Computed values

A two-dimensional structure of Hf2TaSn2Se10 (No. 12) (2 ML) was studied in r2SCAN+D3(BJ) (remark: doubtful: the cells may differ in a second way, such as a distortion that only some of them made, so their differences needn't come from the stated change), where its E_vac − E_F equals 5.53 eV.
Within GGA-PBEsol, the (110) surface of MnCo3Ga4 (P4/mmm) (7.9 Å film) is found to have an E_vac − E_F of 4.85 eV.
The (100) surface of Y2Sc2AlN5 (No. 12) (film 4.7 angstroms in thickness) was studied in GGA-PBEsol, where its E_vac − E_F equals 3.04 eV.
The (100) surface of RuRh2Pt (No. 119) (film 3.8 angstroms in thickness) was studied in HSE03, where its E_vac − E_F equals 5.28 eV.
The (10-10) surface of Zr2V3Ir (No. 194) (film 13.3 angstroms in thickness) was studied in HSE12s, where its E_vac − E_F equals 3.50 eV.
Within HSE06 hybrid DFT, the (10-10) surface of La2Fe3 (No. 164) (film 10.5 angstroms in thickness) (remark: doubtful) is found to have an E_vac − E_F of 3.00 eV.
Within r2SCAN+SOC, the (010) surface of Sc2RhGeSi (C2/m) (8.0 Å film) is found to have an E_vac − E_F of 4.12 eV.
Within GGA-PBEsol, a (10-10)-cut slab of La3Pt2NiSn3 (thickness: approx. 13 Å, indexing: ordered cell) is found to have an E_vac − E_F of 2.90 eV.
The (100) surface of LaYSbO2 (No. 107) (film 3.9 angstroms in thickness) was studied in HSE06 hybrid DFT, where its E_vac − E_F equals 4.00 eV.
The (110) surface of RuWO5 (No. 51) (film 4.0 angstroms in thickness) was studied in GGA-PBEsol, where its E_vac − E_F equals 5.34 eV.
The (110) surface of Mg3Sc4Hf (No. 123) (film 4.5 angstroms in thickness) was studied in HSE06 hybrid DFT, where its E_vac − E_F equals 3.26 eV.
The (010) surface of YbPd2Si (No. 62) (film 10.3 angstroms in thickness) was studied in HSE06 hybrid DFT, where its E_vac − E_F equals 3.68 eV.